At the r2SCAN+rVV10 level, the Sc₃AlO₆(213̄1) surface in R3̄ shows an E_surf of 1.7 J m-2.

At the r2SCAN0 level, Sr₃Ga₄O₉ in Cmm2 shows a calculated E_gap of 5.4 eV.

According to r2SCAN, CaPt₆P₂ in Pa3̄ has a magnetic moment of 0.0 μB/atom.

According to r2SCAN+rVV10, PrRhIn₄ in Cmcm (remark: 4f moments left out) has a magnetic moment of 0.0 μB/atom.

At the Boltzmann equation in r2SCAN+rVV10 level, Mg₂CdTe₃ in Cc shows a max-to-min anisotropy ratio of the phonon thermal conductivity at 300 K from r²SCAN BTE calculations of 1.11, a lattice thermal conductivity along the least conductive direction at 300 K (BTE, r2SCAN) of 4.32 W m⁻¹ K⁻¹, a r2SCAN+vdW average phonon linewidth-to-frequency ratio at 300 K of 1.2 % and an orientation-averaged phonon thermal conductivity at 300 K from r²SCAN Boltzmann transport calculations of 4.50 W m⁻¹ K⁻¹.

At the r2SCAN level, BaAl₂O(BO₃)₂ in R32 shows a ρ_calc of 3.02 g/cm3, an energy relative to competing phases of 18 meV atom⁻¹ and an E_coh per atom of 6.52 eV atom⁻¹.

At the r2SCAN+D4 level, As₃Se₂ in R3̄m shows a compression modulus of 38 GPa.

At the r2SCAN with the coupling to phonons level, HfTa₃Si₂ in Fmm2 shows an electronic heat capacity coefficient γel (r2SCAN functional) of 10.70 mJ/(mol K²).